DFT results

According to transition-state theory on rev-vdW-DF2//r²SCAN+rVV10, the etch step (*Ge)2(*SiCl)SiCl + HCl(g) → (*Ge)(*SiCl)SiCl2 + *GeH (HCl breaking the Si-Ge back bond; Ge in place of two of the site's Si neighbours) on Cl-Si(100) surface (2×1, 1 Cl on each dimer atom) (1.18 nm² surface cell) (remark: r2SCAN+rVV10 missed its lab check on barriers) has a base-10 logarithm of the reaction rate in s⁻¹ per unoccupied site, starting from the gaseous reactant at 1 Torr and 25 °C of -20.0, a base-10 logarithm of the reaction rate in s⁻¹ per unoccupied site, starting from the gaseous reactant at 1 Torr and 250 °C of -10.2, a base-10 logarithm of the reaction rate in s⁻¹ per unoccupied site, starting from the gaseous reactant at 1 Torr and 600 °C of -4.9 and a common logarithm of the rate coefficient in s⁻¹ for crossing the barrier from the adsorbed state at 25 °C of -13.7.